Simulation summary

According to RPBE//rev-vdW-DF2, the reaction CCCHCHCC* → CCHCHCC* + C* on Mo(321) has an activation barrier from the adsorbed reactant of 1.24 eV.
At the RPBE//rev-vdW-DF2 level, EtCp* → cyclo[C(CH$_{2}$CH$_{2}$)CHCHCHCH]* + H* on Ru(10-11) shows an activation barrier from the adsorbed reactant of 0.64 eV.
At the optB88-vdW//rev-vdW-DF2 level, loss of the CH$_{3}$C(O)CHC(CH$_{2}$)O ligand from adsorbed Rh(CH$_{3}$C(O)CHC(CH$_{2}$)O)(CO)$_{2}$, giving Rh(CO)$_{2}$* + CH$_{3}$C(O)CHC(CH$_{2}$)O*, on Rh(211) (remark: the same calculation in rev-vdW-DF2 missed its lab check; an earlier saddle may be higher) shows an activation barrier from the adsorbed reactant of 0.56 eV.